Simulation summary

Formula, Symmetry, System, Method, Remark, εs
BaMgOS, "P63mc, No. 186", at the lattice parameters of BaCdOS, PBEsol+U, -, 11
Mg3Zn2S5, R3m, on the lattice of Cd3Zn2S5, DFT (PBEsol), -, 8
NaAg3TiS4, P-43m, -, DFT (PBEsol), -, 8
RbHS, "Cmcm, No. 63", P = 4.5 GPa, r2SCAN meta-GGA, -, 7
MgCd2Be2Te5, "I-4m2, No. 119", -, DFT (PBEsol), -, 10
Mg2SbAsO6, "Cmcm, No. 63", -, r2SCAN+D4, -, 15
Sr2CaPbTe4, "P2/m, No. 10", [001] axis strained uniaxially by +1.5%, r2SCAN meta-GGA, -, 18
RbYRuH6, "F-43m, No. 216", at the lattice parameters of KYRuH6, N12, -, 23
Na2Ga2OSe3, C2, +0.5% uniaxial strain along [010], r2SCAN meta-GGA, -, 10
FrLuS2, "P63/mmc, No. 194", -, DFT (PBEsol), -, 13
LiBrF2, "R-3m, No. 166", -, DFT (PBEsol), doubtful, 35
Rb2AuCuTe2, "C2/m, No. 12", -, DFT (PBEsol), -, 9